Calculated properties

r2SCAN+rVV10 run on fluorinated α-Al2O3(0001) (15.3 bridging F/nm²) after adsorption of 4.4 HF/nm², 1.37 nm² cell (remark: a rebuilt layer, which a real surface needn't reach) finished: avg. Al-O back bond length, surface before modification, intact bonds, surface Al with 1 added F = 1.919 Å, final mean length of surviving Al–O back bonds at surface Al coordinated by 1 added F = 1.913 Å